Calculated properties

Crystal & Symmetry & Case & Theory & Calculated maximum gap around the Fermi energy [eV] & Calculated occupied-unoccupied gap [eV] \\
\hline
monoclinic Lu$_2$TaNbO$_8$ & P2 & neutral O monovacancy ($\mathrm{V_{O}}$) (site 4 of 4), 24-atom host supercell & DD-RSH-CAM & 3.638 & 2.810 \\